Calculated properties

[DFT-PBEsol] Ir2O8TiW (Cmm2), (100)-plane biaxial strain: -0.5%: mean atomic volume = 11 Å³ per atom
[DFT-HSE06] CaS3Sn2 (P-3m1), under 1.5 GPa pressure: mean atomic volume = 24 Å³ per atom